Task: estimate the r2SCAN + spin-orbit coupling result for triclinic C10H24AlN3 (space group P-1, no. 2).
Answer: valence spin splitting 0.00 meV, valence spin splitting coefficient α 0.00 eV Å, conduction spin splitting 0.00 meV and conduction spin splitting coefficient α 0.00 eV Å

Q: What does r2SCAN + spin-orbit coupling give for tetragonal KBS2O8 (space group P4/ncc, no. 130)?
A: The valence spin splitting is 0.00 meV, the valence spin splitting coefficient α is 0.00 eV Å, the conduction spin splitting is 0.00 meV and the conduction spin splitting coefficient α is 0.00 eV Å.